Calculated properties

| formula | system | functional | remark | result |
|---|---|---|---|---|
| gaseous CBrI | name: bromoiodomethylene | G0W0@ωB97X-D3(BJ)//ωB97X-D3(BJ) | not checked against measurements | binding energy of occupied level 8 (counted from the highest, with levels of like energy grouped) 22.6 eV; binding energy of occupied level 9 (counted from the highest, with levels of like energy grouped) 26.1 eV |
| gaseous SnMe3F | name: fluorotrimethyltin | G0W0@ωB97X-D3(BJ)//ωB97X-D3(BJ) | not checked against measurements | binding energy of occupied level 8 (counted from the highest, with levels of like energy grouped) 22.8 eV; binding energy of occupied level 9 (counted from the highest, with levels of like energy grouped) 34.2 eV |
| gaseous ZnMe(CF3) | name: methyl(trifluoromethyl)zinc | G0W0@ωB97X-D3(BJ)//ωB97X-D3(BJ) | not checked against measurements | binding energy of occupied level 8 (counted from the highest, with levels of like energy grouped) 17.9 eV; binding energy of occupied level 9 (counted from the highest, with levels of like energy grouped) 18.9 eV; binding energy of occupied level 10 (counted from the highest, with levels of like energy grouped) 19.3 eV; binding energy of occupied level 11 (counted from the highest, with levels of like energy grouped) 22.5 eV; binding energy of occupied level 12 (counted from the highest, with levels of like energy grouped) 22.7 eV; binding energy of occupied level 13 (counted from the highest, with levels of like energy grouped) 37.3 eV |
| gaseous SbCl2(NMe2) | name: dichloro(dimethylamido)antimony | G0W0@ωB97X-D3(BJ)//ωB97X-D3(BJ) | not checked against measurements | binding energy of occupied level 8 (counted from the highest, with levels of like energy grouped) 13.6 eV; binding energy of occupied level 9 (counted from the highest, with levels of like energy grouped) 14.4 eV; binding energy of occupied level 10 (counted from the highest, with levels of like energy grouped) 15.6 eV; binding energy of occupied level 11 (counted from the highest, with levels of like energy grouped) 15.9 eV; binding energy of occupied level 12 (counted from the highest, with levels of like energy grouped) 18.1 eV; binding energy of occupied level 13 (counted from the highest, with levels of like energy grouped) 20.9 eV |